Computed values

interstitial H near the interface of SiO2 on the polar faces of 4H-SiC, 1.0 Å into the 4H-SiC from interface 1, the Si face, (0001), of 4H-SiC against SiO2, bonded to 1 C + 1 Si at charge +1, bonded to 3 Si at charge -1 / TASK (remark: one site in one model; its depth differs with its charge; the same calculation in HSE06 missed its lab check) / transition level above valence band of 4H-SiC (+1/-1) 1.59 eV